{"compound": "rearranged form of amorphous SiO2 with F", "system": "one impact of a neutral 15 eV Ar atom, incident along the normal, aimed at a point 0.1 Å from the highest atom, which is F, on a line that passes 0.10 Å from F 0.8 Å above the top and 1.02 Å from Si 0.4 Å below the top, slab at 0 K", "method": "PBEsol molecular dynamics", "remark": "not checked against measurements; one trajectory, not a mean; a learned potential made the glass", "maximum depth d_max of Ar below the topmost host atom (negative above it) [Å]": 2.21, "largest energy transferred to a single slab atom [eV]": 8.47}
{"compound": "free-standing single-layer hexagonal BN", "system": "one impact of a neutral 35 eV Ar atom, incident along the normal, on a line that passes 0.71 Å from B at the top and 0.73 Å from N at the top, slab at 0 K", "method": "r2SCAN molecular dynamics", "remark": "one trajectory, not a mean", "maximum depth d_max of Ar below the topmost host atom (negative above it) [Å]": -0.47, "distance of closest approach between the projectile and any B atom [Å]": 1.39, "distance of closest approach between the projectile and any N atom [Å]": 1.68, "maximum recoil energy E_r,max of B slab atoms [eV]": 5.66, "maximum recoil energy E_r,max of N slab atoms [eV]": 10.62}
{"compound": "bare MgO(100) surface", "system": "one impact of a neutral 25 eV Ar atom, normal incidence, aimed 0.1 Å from the highest atom (O), path passing 0.09 Å from O at the top and 0.10 Å from Mg 2.1 Å below the top, slab at 0 K", "method": "r2SCAN molecular dynamics", "remark": "one trajectory, not a mean", "maximum depth d_max of Ar below the topmost host atom (negative above it) [Å]": -0.67, "distance of closest approach between the projectile and any Mg atom [Å]": 2.20, "distance of closest approach between the projectile and any O atom [Å]": 1.63}
{"compound": "silicon (100) (clean p(2×2) buckled-dimer starting surface, added fluorine coverage 16.9 nm⁻²)", "system": "one impact of a neutral 25 eV Ar atom, incident along the surface normal, aim point 0.1 Å from the topmost Si, trajectory 1.43 Å from one F (0.7 Å above the top) and 1.53 Å from another F (0.7 Å above the top), T = 0 K", "method": "r2SCAN molecular dynamics", "remark": "one trajectory, not a mean", "maximum depth d_max of Ar below the topmost host atom (negative above it) [Å]": -1.36, "distance of closest approach between the projectile and any F atom [Å]": 1.88, "distance of closest approach between the projectile and any Si atom [Å]": 1.57}